SnPb4Se5 (space group R-3m), +1.2% uniaxial strain along [1-100]
functional: PET-MAD-S 1.6 (machine-learned potential)
energy difference ΔE with respect to the unstrained lattice: 0.486 meV per atom
σ_uniaxial (tensile > 0): 0.481 GPa

Mg3V2Se8 (space group R-3m)
functional: LAK
hole effective mass mh* harmonically averaged over directions: 0.479 m₀

Ca2MoO5 (space group C2), under biaxial strain of -1.5% in the (001) plane
functional: SevenNet-0 (machine-learned potential)
V/N: 15 A^3/atom

LaCo2Ga (space group P63/mmc)
functional: PBEsol+SOC
magnetic moment: 0.3 μB per atom

Ca2ZrSnS6 (space group P2_1/c), +1.6% biaxial strain in (001), no Poisson relaxation
functional: HSE06@PBE
calculated smallest valence-to-conduction band gap at the same k-point: 1.426 eV

Ti2S3 (space group R-3)
functional: DFT-PBEsol
N(E) within ~0.2 eV of EF: 0.564 states/eV per atom

Sr2MgBN3 (space group P4/mmm)
functional: MACE-MPA-0 (machine-learned potential)
remark: without LO-TO splitting
highest phonon wavenumber at q = 0 (without LO–TO splitting): 1753 1/cm

Ca2TeCl2 (space group P-3m1)
functional: DFT (LDA)
CBM effective mass: 0.50 m₀

TaRh2 (space group Immm), same cell size and shape as TaPt2
functional: AM05
N(E) within ~0.2 eV of EF: 1.149 states/eV per atom
Fermi-surface average of vF: 3.046 10⁵ m/s

Mg2Mo4NiRh5 (space group I4/mmm), under biaxial strain of -1% in the (001) plane
functional: DFT-PBEsol
V/N: 14 A^3/atom

NiAs-type NbS, uniaxial strain ∥ [11-20]: -2.25%
functional: r²SCAN+SOC
N(E) within ~0.2 eV of EF: 0.649 states/eV per atom
Fermi-surface average of vF: 5.384 10⁵ m/s
energy difference ΔE with respect to the unstrained lattice: 3.842 meV per atom
σ_uniaxial (tensile > 0): -3.556 GPa

NiTaF6 (space group Fm-3m)
functional: DFT (LDA)
remark: doubtful
V/N: 16 A^3/atom

MgBeMn2Te4 (space group Cm), uniaxial strain ∥ [010]: +3%
functional: DFT-PBEsol
CBM effective mass: 2.88 m₀

Ru3Sn4 (space group R-3m)
functional: DFT-r2SCAN
calculated bandgap energy: 0.0 eV

C26H16Te2 (space group P2/c)
functional: rVV10
remark: without LO-TO splitting
highest phonon wavenumber at q = 0 (without LO–TO splitting): 3110 1/cm

Mn2Fe3Ni5 (space group P4/mmm)
functional: DFT-r2SCAN
remark: doubtful: it relaxed to a cell whose proportions differ from the given one's by over 8%
minimum optical phonon frequency ω_min at the Γ point (imaginary modes negative): 70.49 1/cm

Mg2AuInS4 (space group I-42m), under biaxial strain of +3% in the (001) plane
functional: DFT (LDA)
calculated bandgap energy: 1.1 eV

Pb3Ni2O5 (space group Cmmm)
functional: DFT-r2SCAN
mass density: 9.328 g/cm3
average nearest-neighbor distance: 2.076 Å
cell parameter a: 3.849 Å
cell parameter along the b axis: 21.80 Å
cell length c: 3.475 Å
average first-shell bond length around the Pb site: 2.599 Å

CaMgCd2Al2 (space group P-3m1), same cell size and shape as CaMgZn2Al2
functional: DFT-r2SCAN
average nearest-neighbor distance: 2.724 Å
Cd-site bond length averaged over the 3 nearest neighbours: 2.545 Å

Rb2SiH6 (space group Fm-3m), -3% biaxial strain in the (111) plane
functional: PET-OMAD-S (machine-learned potential)
energy difference ΔE with respect to the unstrained lattice: 3.041 meV per atom
average in-plane stress (tensile positive): -1.193 GPa

In3AlP3As (space group P3m1), -0.75% biaxial strain in the (0001) plane
functional: DFT-r2SCAN
hole effective mass mh* harmonically averaged over directions: 0.223 m₀
energy difference ΔE with respect to the unstrained lattice: 1.374 meV per atom
average in-plane stress (tensile positive): -1.158 GPa

Ni3Sb4 (space group C2/m), under 7.5 GPa
functional: DFT-r2SCAN
reflectance at 589 nm: 59.39 %
optical constant n at 589 nm: 2.595
k (589 nm): 3.555
optical constant n at 193 nm: 1.174
k (193 nm): 2.554

NaK5P2 (space group P3m1)
functional: HSEsol
remark: doubtful
hole effective mass mh* harmonically averaged over directions: 1.591 m₀

MnCoTiSi2 (space group I-4m2)
functional: DFT-r2SCAN
N(E) within ~0.2 eV of EF: 0.518 states/eV per atom
spin polarization around the Fermi energy: 17.47 %
maximum spin magnetic moment on a single atom: 3.020 μB

Hf3Mn3Ru4Ir2 (space group P4/mmm)
functional: DFT-PBEsol
magnetic moment: 0.9 μB per atom

CdIrF6 (space group R-3), same cell size and shape as HgIrF6
functional: DFT-PBEsol
N(E) within ~0.2 eV of EF: 0.869 states/eV per atom
spin polarization around the Fermi energy: -97.91 %
G_VRH: 13.46 GPa
aggregate Young's modulus Y (VRH): 33.43 GPa
stiffness matrix element C11: 31.57 GPa
stiffness matrix element C12: 6.73 GPa

MgHfSi2O7 (space group C2)
functional: DFT-PBEsol
lowest photon energy hν with α ≥ 10 μm⁻¹: 5.854 eV
reflectance at 589 nm: 9.025 %
optical constant n at 589 nm: 1.859
k (589 nm): 0.000
optical constant n at 193 nm: 2.376
k (193 nm): 0.629

Co2Cu4Al (space group R3m)
functional: PET-OMat-S (machine-learned potential)
B0: 142 GPa

Sn2Sc2Te5 (space group P-3m1)
functional: LAK
remark: doubtful: it includes the strain energy of another functional's geometry
E_form: -0.7 eV/atom

SbN9 (space group R-3), under 1 GPa
functional: evGW0@r²SCAN
lowest photon energy hν with α ≥ 10 μm⁻¹: 5.715 eV
reflectance at 589 nm: 11.94 %
optical constant n at 589 nm: 2.056
k (589 nm): 0.000
optical constant n at 193 nm: 3.639
k (193 nm): 1.198

Cs3KRb2O6 (space group Imm2), +2.4% biaxial strain in (001), no Poisson relaxation
functional: N12
hole effective mass mh* harmonically averaged over directions: 2.799 m₀

Ga3Se2S (space group P3m1), under 2 GPa
functional: DFT-r2SCAN
calculated smallest valence-to-conduction band gap at the same k-point: 1.489 eV